Simulation summary

| crystal | system | method | result |
|---|---|---|---|
| WC-type tungsten mononitride | ε_[112̄0] = +1.5%, uniaxial | DFT (r2SCAN) | density of states within about 0.2 eV of the Fermi level 0.491 states/eV per atom; mean Fermi velocity 7.272 10⁵ m/s; energy relative to the unstrained cell 3.684 meV/atom; uniaxial stress, positive in tension 7.942 GPa |
| WReSe₃Te | atomically thin sheet | DFT (r2SCAN) | density of states within about 0.2 eV of the Fermi level 0.418 states/eV per atom |